{"compound": "orthorhombic SrMgZn2F8", "space_group": "Cmmm", "system": "+2.4% biaxial strain in the (001) plane", "method": "GGA-PBEsol", "lowest Γ-point phonon frequency excluding acoustic modes (imaginary reported as negative) [cm-1]": 61.97, "mean clamped-ion dielectric constant": 2.310, "directionally averaged long-wavelength refractive index": 1.520}
{"compound": "tetragonal Sc3Ni2Hg", "space_group": "P4/mmm", "method": "r²SCAN", "lowest Γ-point phonon frequency excluding acoustic modes (imaginary reported as negative) [cm-1]": 66.76}
{"compound": "tetragonal Mg2PbSiSb4", "space_group": "I-4", "system": "+1.6% biaxial strain in the (001) plane, other dimensions held", "method": "r²SCAN", "lowest Γ-point phonon frequency excluding acoustic modes (imaginary reported as negative) [cm-1]": 46.34}
{"compound": "cubic CaMgIn2", "space_group": "Fm-3m", "method": "SevenNet-0 (machine-learned potential)", "lowest Γ-point phonon frequency excluding acoustic modes (imaginary reported as negative) [cm-1]": 61.09}
{"compound": "rhombohedral Ba4N2HCl", "space_group": "R-3m", "system": "on the lattice of Sr4N2HCl", "method": "r2SCAN+D3(BJ)-ATM", "lowest Γ-point phonon frequency excluding acoustic modes (imaginary reported as negative) [cm-1]": 38.43}
{"compound": "rhombohedral ZnO", "space_group": "R3m", "system": "+1.5% uniaxial strain along [0001]", "method": "GGA-PBEsol", "lowest Γ-point phonon frequency excluding acoustic modes (imaginary reported as negative) [cm-1]": 76.33}
{"compound": "La2Pd2PAsO2", "space_group": "P4mm", "method": "GGA-PBEsol", "lowest Γ-point phonon frequency excluding acoustic modes (imaginary reported as negative) [cm-1]": 61.45}
{"compound": "Pt4GaSn", "space_group": "P4/mmm", "method": "GGA-PBEsol", "lowest Γ-point phonon frequency excluding acoustic modes (imaginary reported as negative) [cm-1]": 77.39, "phonon resistivity ρph perpendicular to c at T = 300 K [uOhm cm]": 5.163, "phonon-induced electrical resistivity in the c direction at 300 K [uOhm cm]": 4.808, "λep": 0.259, "electronic mean free path ℓ at 300 K [nm]": 19.47}